1. La6Co2Ni intermetallic [P-31m]: PET-OMat-S (machine-learned potential) compression modulus 24 GPa
2. Ag2In intermetallic [P-6m2], neutral In monovacancy (V_In) (site 3 of 3), simulation box of 48 atoms: DFT-PBEsol (remark: doubtful) electronic density of states near the Fermi level (within about 0.4 eV) 0.249 states/eV per atom